According to r2SCAN+rVV10 with PBEsol's Born charges and ε∞, a perovskite superlattice with SrTiO3 and CaTiO3 layered parallel to the (110) plane (1 and 3 cation planes in turn, stress-free, space group Pcc2, pseudocubic axes a ≤ b, single domain at 0 K and fixed strain) (remark: this method missed its lab check; the cell is polar, so this may be a frozen ferroelectric's response; omits the quantum motion that keeps real SrTiO3 non-polar) has a mean out-of-plane relative permittivity over a field sweep of ±1 MV cm⁻¹ of 141, an induced polarization P_ind (1 MV/cm, E ⊥ layers) of 12.43 μC cm⁻² and a stored energy density U at 1 MV/cm along the stacking direction of 5.76 J/cm³.

At the PBEsol level, perovskite-phase SrHfO3 with 2 neodymium substituted for strontium and 1 strontium vacancy for every 8 formula units (0 K clamped monodomain response, lowest-energy atomic arrangement found, zero-stress geometry in Pm, axes apc ≤ bpc ≤ cpc) (remark: not checked against measurements) shows a relative permittivity εr in the a direction from the D–E chord between ±1 MV/cm of 28.1, an induced polarization along the a axis at 1 MV/cm for the stiffer field polarity of 2.38 μC cm⁻², an energy-storage density W at E = 1 MV/cm (E ∥ a, stiffer sense) of 1.18 J/cm³, an induced polarization P_ind (1 MV/cm, E ∥ a, softer sense) of 2.41 μC cm⁻² and an a-axis stored energy density U at 1 MV/cm for the softer polarity of 1.20 J/cm³.

At the r2SCAN+rVV10 with PBEsol's Born charges and ε∞ level, the Ruddlesden-Popper phase Ca4Zr3O10 ((001) film at +2% biaxial strain, space group Pc, the ideal Ruddlesden-Popper cell's axes a ≤ b, single domain at 0 K and fixed strain) (remark: not checked against measurements; the Ruddlesden-Popper cell can't hold tilts that may lower it) shows an out-of-plane differential permittivity averaged over fields from −1 to +1 MV/cm of 22.2, an out-of-plane induced polarization at 1 MV/cm (stiffer sense) of 1.85 μC cm⁻² and a stored energy density U (E = 1 MV/cm, out of plane, stiffer polarity) of 0.92 J/cm³.

At the PBEsol level, rutile TiO2 codoped with 2 Ga_Ti and 1 Mo_Ti per 16 f.u. (clamped single-domain crystal at 0 K, lowest-energy atomic arrangement found, optimized at zero stress, space group Cm, referred to ideal rutile axes a ≤ b) (remark: the same calculation in r2SCAN+rVV10 missed its lab check; functionals disagree on whether it's polar; the cell is polar, so this may be a frozen ferroelectric's response; undoped rutile TiO2 comes out much too soft) shows a dielectric constant along c between fields of ±1 MV/cm of 251, an induced dipole moment per unit volume at 1 MV/cm along +c or −c, whichever is dielectrically stiffer of 16.90 μC cm⁻², a stored energy density at 1 MV/cm along c (stiffer field polarity) of 7.34 J/cm³, a field-induced polarization at 1 MV/cm along c (softer field polarity) of 27.38 μC cm⁻² and a stored energy density W at E = 1 MV/cm (E ∥ c, softer sense) of 10.25 J/cm³.

According to r2SCAN+rVV10 with PBEsol's Born charges and ε∞, perovskite KTaO3 with 2 Nb for Ta in 8 formula units (one quasi-random cell, stress-free, space group Cm, pseudocubic axes a ≤ b ≤ c, single domain at 0 K and fixed strain) (remark: this method missed its lab check; functionals disagree on how polar it is; seems to include a switch that may be irreversible; the cell is polar, so this may be a frozen ferroelectric's response; the soft mode is very sensitive to the pseudopotentials) has a dielectric constant along b between fields of ±1 MV/cm of 184, an induced polarization along b at 1 MV/cm (stiffer sense) of 9.61 μC cm⁻², a dielectric energy density at 1 MV/cm applied in the less easily polarised sense of the b axis of 3.80 J/cm³, an induced polarization ΔP at E = 1 MV/cm in the more polarizable sense of b of 22.82 μC cm⁻² and an ESD at 1 MV/cm along b (softer bias polarity) of 3.71 J/cm³.

According to PBEsol, rock-salt MgO with 4 B for Mg and 2 Mg vacancies in 16 formula units (lowest arrangement found, stress-free, space group Cm, pseudocubic axes a ≤ b ≤ c, single domain at 0 K and fixed strain) (remark: not checked against measurements; the rock-salt cell is partly reconstructed; r2SCAN+rVV10 misses the rise in permittivity seen in real (Be,Mg)O films) has a dielectric constant along c between fields of ±1 MV/cm of 8.05, an induced polarisation along the c axis at 1 MV/cm of 0.62 μC cm⁻² and an energy stored per unit volume in a 1 MV/cm field parallel to c of 0.31 J/cm³.

At the LDA level, a perovskite superlattice with BaTiO3 and BaZrO3 layered parallel to the (110) plane (1/1 stacking of cation planes, stress-free, space group P4mm, pseudocubic axes a ≤ b, single domain, 0 K, fixed strain) (remark: the same calculation in r2SCAN+rVV10 missed its lab check; the cell is polar, so this may be a frozen ferroelectric's response) shows a mean out-of-plane relative permittivity over a field sweep of ±1 MV cm⁻¹ of 60.5, an induced polarization P_ind (1 MV/cm, E ⊥ layers) of 5.27 μC cm⁻² and a stored energy density U at 1 MV/cm along the stacking direction of 2.59 J/cm³.

At the LDA level, (Zn, H) co-doped anatase TiO2 (1 Zn_Ti + 2 H_i in 16 f.u.) (most stable configuration found, cell and ions fully relaxed, P1 symmetry, ideal anatase axes (a ≤ b), single-domain response at fixed strain, T = 0 K) (remark: the same calculation in r2SCAN+rVV10 missed its lab check) shows a dielectric constant along b between fields of ±1 MV/cm of 49.5, an induced polarization along b at 1 MV/cm (stiffer sense) of 4.24 μC cm⁻², a dielectric energy density at 1 MV/cm applied in the less easily polarised sense of the b axis of 2.10 J/cm³, an induced polarization ΔP at E = 1 MV/cm in the more polarizable sense of b of 4.35 μC cm⁻² and an ESD at 1 MV/cm along b (softer bias polarity) of 2.18 J/cm³.